{"compound": "monoclinic Bi1 Cu1 F5", "space_group": "C2/c", "method": "r2SCAN+U", "main component Vzz of the EFG tensor at Bi [×10²¹ V/m²]": -3.46, "EFG asymmetry (Bi)": 0.07, "magnitude of the Bi quadrupole coupling constant [MHz]": 35.3, "highest nuclear quadrupole resonance frequency of bismuth [MHz]": 5.88, "main component Vzz of the EFG tensor at Cu [×10²¹ V/m²]": -22.5, "EFG asymmetry (Cu)": 0.63}
{"compound": "rhombohedral As3 P1 Sc8 Se3", "space_group": "R-3m", "method": "r²SCAN", "reflectivity (450 nm) [%]": 35, "reflectivity (550 nm) [%]": 27, "reflectivity (633 nm) [%]": 23, "reflectivity (650 nm) [%]": 27}
{"compound": "Sc8Au2C3N3", "space_group": "P-3m1", "method": "r²SCAN", "N(EF) including spin-orbit coupling [per eV per atom]": 0.40}
{"compound": "monoclinic Fe3 Zn9 Zr1", "space_group": "C2/m", "method": "r²SCAN", "main component Vzz of the EFG tensor at Zr [×10²¹ V/m²]": 7.13, "EFG asymmetry (Zr)": 0.34, "magnitude of the Zr quadrupole coupling constant [MHz]": 30.4, "highest nuclear quadrupole resonance frequency of zirconium [MHz]": 8.91}
{"compound": "cubic Au1 Cr4 In1 S8", "space_group": "F-43m", "method": "r2SCAN shifted to the HSE06 gap", "direct optical absorption coefficient α at λ = 589 nm [per μm]": 3.1, "photovoltaic efficiency limit of a 0.5 μm film from direct optical transitions [%]": 24.0}
{"compound": "MgNiRuSn", "space_group": "F-43m", "method": "r²SCAN", "electronic DOS at the Fermi energy [per eV per atom]": 0.47}
{"compound": "monoclinic Br8 Fe2 Hg1", "space_group": "C2/m", "method": "r2SCAN+U+rVV10", "calculated band gap [eV]": 1.77}
{"compound": "tetragonal Al1 Mg1 Sc6", "space_group": "P4/mmm", "method": "r²SCAN", "mean Bader charge on scandium atoms [e]": 0.59, "mean Bader charge on magnesium atoms [e]": -1.06, "mean Bader charge on aluminum atoms [e]": -2.46}
{"compound": "trigonal Al1 Ge2 Y1 Zn1", "space_group": "P3m1", "method": "r²SCAN", "V/N [Å³ per atom]": 20.4}
{"compound": "rhombohedral I1 O1 Pa1", "space_group": "R-3m", "method": "r2SCAN+rVV10", "main component Vzz of the EFG tensor at O [×10²¹ V/m²]": 1.52, "EFG asymmetry (O)": 0.05, "magnitude of the O quadrupole coupling constant [MHz]": 0.943, "highest nuclear quadrupole resonance frequency of oxygen [MHz]": 0.283, "main component Vzz of the EFG tensor at I [×10²¹ V/m²]": 9.88, "EFG asymmetry (I)": 0.06}
{"compound": "Sr6Sb2ON", "space_group": "Fm-3m", "method": "r2SCAN+rVV10", "5s orbital population per Sb atom (occupied states)": 1.8, "centre of gravity of the occupied Sb 5s states with respect to the Fermi energy [eV]": -10.11, "5p orbital population per Sb atom (occupied states)": 4.9, "centre of gravity of the occupied Sb 5p states with respect to the Fermi energy [eV]": -3.32, "2p orbital population per O atom (occupied states)": 5.4, "centre of gravity of the occupied O 2p states with respect to the Fermi energy [eV]": -5.25}
{"compound": "monoclinic Ba2 K3 Pa1 S6", "space_group": "C2/m", "method": "r2SCAN+rVV10", "V/N [Å³ per atom]": 30.1}
{"compound": "Ti2V2Ga3", "space_group": "Cmmm", "method": "r²SCAN", "3d orbital population per Ti atom (occupied states)": 3.0, "centre of gravity of the occupied Ti 3d states with respect to the Fermi energy [eV]": -1.47, "3d orbital population per V atom (occupied states)": 4.0, "centre of gravity of the occupied V 3d states with respect to the Fermi energy [eV]": -1.49, "4s orbital population per Ga atom (occupied states)": 1.1, "centre of gravity of the occupied Ga 4s states with respect to the Fermi energy [eV]": -7.16}
{"compound": "tetragonal Ge2 Ir1 Mn1 Sr1", "space_group": "I-4m2", "method": "r²SCAN", "4p orbital population per Ge atom (occupied states)": 3.3, "centre of gravity of the occupied Ge 4p states with respect to the Fermi energy [eV]": -3.31}
{"compound": "C14H6Dy2K2O18", "space_group": "P-1", "method": "r2SCAN+rVV10", "m* of holes at 3° from the a-axis [mₑ]": 3.4, "hole effective mass at 14° from the b axis [mₑ]": 16}
{"compound": "monoclinic S2 Se2 Y3", "space_group": "C2/m", "method": "r2SCAN+rVV10", "elastic tensor component C46 [GPa]": -6.2}